First-principles data

- bare Ta(110), C atom (bonded to H and 2 C, and to 3 Ta of the surface; one of 2 alike) of intact adsorbed HfCp(NMe2)3, coverage 0.81 per nm²: r2SCAN+rVV10 (remark: partly dissociated, with a bond stretched by over 18%) carbon–hydrogen bond length 1.10 angstrom, minimum C–C bond length 1.49 angstrom, maximum C–C bond length 1.55 angstrom, shortest C–Ta bond length to the surface 2.34 angstrom, length of the longest bond from carbon to surface tantalum 2.63 angstrom, height relative to the topmost heavy atom of the surface before adsorption 1.8 angstrom
- bare InP(110), C atom (in C2H5Zn; bonded to 3 H and C) of the adsorbed product of the step ZnEt2 → ZnEt* + Et*, coverage 0.68 per nm²: r2SCAN+rVV10 (remark: the product may have lower forms) carbon–hydrogen bond length 1.09 angstrom, bond distance R(C–C) 1.53 angstrom, height relative to the topmost heavy atom of the surface before adsorption 3.0 angstrom
- am-Al2O3 with a surface OH concentration of 7.2 per nm², C atom (bonded to 2 H, N and C; one of 8 alike) of intact adsorbed Hf(NEt2)4, adsorbate coverage of 0.45 per nm²: r2SCAN+rVV10 (remark: one small patch, and a learned potential made the glass; the surface is metastable, as it has a lower form; at best metastable, as a reacted form is lower) carbon–hydrogen bond length 1.10 angstrom, carbon–nitrogen bond length 1.46 angstrom, bond distance R(C–C) 1.52 angstrom, height relative to the topmost heavy atom of the surface before adsorption 2.5 angstrom
- HfO2(-111) (monoclinic, fluorinated, F coverage 18.3 nm⁻²), C atom (bonded to 3 H and Si; one of 3 alike) of intact adsorbed SiMe3(OMe), adsorbate coverage of 0.76 per nm²: r2SCAN+rVV10 (remark: the surface is metastable, as it has a lower form; a bond of the surface opens) carbon–hydrogen bond length 1.09 angstrom, carbon–silicon bond length 1.85 angstrom, height relative to the topmost heavy atom of the surface before adsorption 2.2 angstrom
- clean anatase-TiO2(101) slab, C atom (bonded to H and 2 C, and to Ti of the surface; one of 2 alike) of intact adsorbed MgCp2, adsorbate coverage of 0.86 per nm²: r2SCAN+rVV10 (remark: partly dissociated, with a bond stretched by over 18%) carbon–hydrogen bond length 1.08 angstrom, minimum C–C bond length 1.42 angstrom, maximum C–C bond length 1.44 angstrom, C–Ti(surf) bond length 2.49 angstrom, height relative to the topmost heavy atom of the surface before adsorption 1.8 angstrom
- β-Si3N4(0001) termination carrying 6.0 NH2 + 6.0 NH per nm², C atom (in C8H21N3Ta; bonded to 3 H and C; one of 5 alike) of the adsorbed product of the step N-Ta(NtBu)(NEt2)2* + NH3 → N-Ta(NtBu)(NH2)(NEt2)* + HNEt2 (earlier: Ta(NtBu)(NEt2)3 binds at N-H and loses NEt2 as HNEt2), adsorbate coverage of 0.67 per nm²: r2SCAN+rVV10 (remark: the product may have lower forms) carbon–hydrogen bond length 1.09 angstrom, bond distance R(C–C) 1.54 angstrom, height relative to the topmost heavy atom of the surface before adsorption 3.5 angstrom
- adsorbate-free Ru (0001) facet, C atom (bonded to H, 2 C and Co; C-C 1.46 Å, C-Co 2.11 Å) of intact adsorbed CoCp2, adsorbate coverage of 0.99 per nm²: r2SCAN+rVV10 (remark: may be in another magnetic state) carbon–hydrogen bond length 1.08 angstrom, height relative to the topmost heavy atom of the surface before adsorption 2.2 angstrom
- clean C54 TiSi2(001) surface, C atom (in C3H8N; bonded to 3 H and C) of reacted Ti(NEtMe)4 (split into C9H24N3Ti (on Si and Ti) and C3H8N (on Ti)), adsorbate coverage of 0.64 per nm²: r2SCAN+rVV10 (remark: the thin slab distorts; the surface is metastable, as it has a lower form; other products may be lower) carbon–hydrogen bond length 1.09 angstrom, bond distance R(C–C) 1.53 angstrom, height relative to the topmost heavy atom of the surface before adsorption 3.4 angstrom
- RuAl(110) (clean surface), C atom (bonded to H and 2 C) of intact adsorbed NiCp2, adsorbate coverage of 1.00 per nm²: r2SCAN+rVV10 (remark: partly dissociated, with a bond stretched by over 18%) carbon–hydrogen bond length 1.08 angstrom, minimum C–C bond length 1.40 angstrom, maximum C–C bond length 1.42 angstrom, height relative to the topmost heavy atom of the surface before adsorption 3.1 angstrom
- OH/H-terminated Si(100)-(2×1) (one of each per dimer, all OH on the same side of the dimer row), C atom (in a molecule with no bond to the surface; bonded to H, C and N; C-C 1.37 Å, C-N 1.38 Å) of intact adsorbed imidazole, adsorbate coverage of 0.85 per nm²: r2SCAN+rVV10 (remark: the surface is metastable, as it has a lower form) carbon–hydrogen bond length 1.08 angstrom, height relative to the topmost heavy atom of the surface before adsorption 2.5 angstrom
- (2×2) phase of fcc-site O on Pt(111) at 1/4 ML coverage, C atom (in C9H9O3Ru; bonded to 2 H and C, and to Pt of the surface) of the adsorbed product of the step Ru(dmbd)(CO)3 → C9H9O3Ru* + H* (Ru(dmbd)(CO)3 dissociates at a C-H bond of one of the diene's methyls; dmbd = 2,3-dimethylbutadiene), adsorbate coverage of 0.94 per nm²: r2SCAN+rVV10 (remark: the program warned about the relaxation's electronic state; the product may have lower forms) carbon–hydrogen bond length 1.09 angstrom, bond distance R(C–C) 1.47 angstrom, C–Pt(surf) bond length 2.11 angstrom, height relative to the topmost heavy atom of the surface before adsorption 1.1 angstrom
- adsorbate-free Ti (0001) facet, C atom (in C6H5CoO; bonded to H, 2 C and Co; one of 4 alike) of the adsorbed product of the step CoCp(CO)2 → Co(C5H5)(CO)* + CO*, adsorbate coverage of 0.84 per nm²: r2SCAN+rVV10 (remark: the product may have lower forms) carbon–hydrogen bond length 1.08 angstrom, minimum C–C bond length 1.41 angstrom, maximum C–C bond length 1.43 angstrom, carbon–cobalt bond length 2.14 angstrom, height relative to the topmost heavy atom of the surface before adsorption 3.3 angstrom
- adsorbate-free W (110) facet, C atom (bonded to H and 2 C, and to 3 W of the surface) of intact adsorbed ZrCp(NMe2)3, adsorbate coverage of 0.88 per nm²: r2SCAN+rVV10 (remark: partly dissociated, with a bond stretched by over 18%) carbon–hydrogen bond length 1.11 angstrom, minimum C–C bond length 1.49 angstrom, maximum C–C bond length 1.52 angstrom, shortest C–W bond length to the surface 2.39 angstrom, length of the longest bond from carbon to surface tungsten 2.60 angstrom, height relative to the topmost heavy atom of the surface before adsorption 1.8 angstrom
- α-cristobalite SiO2(101) slab terminated by 2.4 Me3SiO and 2.4 OH groups per nm² of surface, C atom (in a molecule with no bond to the surface; bonded to H, C and N; one of 2 alike) of intact adsorbed 1,3-dimethylimidazol-2-ylidene, adsorbate coverage of 0.61 per nm²: r2SCAN+rVV10 (remark: one of several forms of this termination) carbon–hydrogen bond length 1.08 angstrom, bond distance R(C–C) 1.36 angstrom, carbon–nitrogen bond length 1.38 angstrom, height relative to the topmost heavy atom of the surface before adsorption 0.8 angstrom
- bare GaAs(110), C atom (bonded to 2 H, O and C; one of 4 alike) of intact adsorbed Si(OEt)4, coverage 0.74 per nm²: r2SCAN+rVV10 carbon–hydrogen bond length 1.09 angstrom, carbon–oxygen bond length 1.47 angstrom, bond distance R(C–C) 1.51 angstrom, height relative to the topmost heavy atom of the surface before adsorption 1.8 angstrom
- bare Mo(110), C atom (bonded to 2 H and 2 C; C-C 1.53 to 1.54 Å) of intact adsorbed BuPO3H2, coverage 0.65 per nm²: r2SCAN+rVV10 carbon–hydrogen bond length 1.09 angstrom, height relative to the topmost heavy atom of the surface before adsorption 4.6 angstrom